Calculated properties

CaSnGeP2 [R3m]; HSE06 (remark: doubtful: it includes the strain energy of another functional's geometry); mixing enthalpy with respect to R-3m CaGe₂P₂ and R-3m CaSn₂P₂: 4.689 meV/atom